crystal & theory & remark & result \\
\hline
CH$_{3}$CHCH$_{2}$ on N/Ti-terminated TiN(100) & rev-vdW-DF2 & this method missed its lab check & surface binding energy of the adsorbate, E$_{b}$ (negative if bound) -0.53 eV; ΔE$_{f}$ [CH$_{4}$(g)/H$_{2}$(g) reference] 2.30 eV \\
the reaction CH2CHCH* + O* → CHCHCH* + OH* on Mo(110) & optB88-vdW//rev-vdW-DF2 & not checked against measurements & energy change of the surface reaction, each species adsorbed on its own 0.74 eV \\